Within PBE+D3(BJ), SnGeSi6O16 (space group C2, no. 5) ((010)-plane biaxial strain: +1%) is found to have a mean electron mass of 0.79 electron masses.
A sheet of BiSbSe3 (+0.75% biaxial strain in its plane) was studied in DFT (PBEsol), where its mean electron mass equals 0.11 electron masses.
beta-trisilicon tetranitride (space group P6_3/m, no. 176) ((10-10)-plane biaxial strain: +0.5%) was studied in GFN1-xTB (tight binding), where its mean electron mass equals 1.27 electron masses. In the lab, Si3N4 (amorphous) shows an electron mass of 0.5 m_e (film, approximate value).
InPO4 (indium orthophosphate) (space group P3_121, no. 152) ([1-100], [11-20] shear strain component = +4.5%) was studied in DFT (r2SCAN), where its mean electron mass equals 0.49 electron masses.
PbSi2C3 (space group P63mc) (-1.5% biaxial strain in the (11-20) plane) was studied in DFT (PBEsol) (remark: doubtful: the gap is so narrow that the bands may be inverted), where its mean electron mass equals 0.50 electron masses.
Within DFT (PBEsol), zircon lutetium vanadate is found to have a mean electron mass of 1.12 electron masses.
Within TPSS, CdHgZn2S4 (space group Cm) (-3% biaxial strain in the (100) plane) is found to have a mean electron mass of 0.13 electron masses.
Within DFT (PBEsol), InCu2ScO4 (space group C2/m, no. 12) ((010)-plane biaxial strain: +1%) is found to have a mean electron mass of 0.50 electron masses.
Within DFT (PBE), AlInCdO4 (space group Imma, no. 74) is found to have a mean electron mass of 0.21 electron masses.
GaAl2PAs2 (space group Imm2) (on the lattice of InAl2PAs2) was studied in DFT (PBE), where its mean electron mass equals 0.08 electron masses.
Within AM05, Mo2K3O7Br (space group P6_3/mmc, no. 194) (remark: doubtful) is found to have a mean electron mass of 3.29 electron masses.
Within DFT (LDA), Y2LiNaSe4 (space group Cm, no. 8) (fixed NaLiY2S4 cell) is found to have a mean electron mass of 0.37 electron masses.
Within DFT (LDA), CoKO2 (space group Cmme, no. 67) ((001)-plane biaxial strain: +1%) (remark: doubtful) is found to have a mean electron mass of 2.95 electron masses.
Al2PAs (space group R3m, no. 160) (uniaxially strained by +3% along [0001]) was studied in PBE+D3(BJ), where its mean electron mass equals 0.33 electron masses.
Within DFT (PBE), AlBPSb (space group R3m, no. 160) is found to have a mean electron mass of 0.32 electron masses.
Within LDA+U, HfZrGe2O8 (space group Cm) (remark: doubtful) is found to have a mean electron mass of 0.91 electron masses.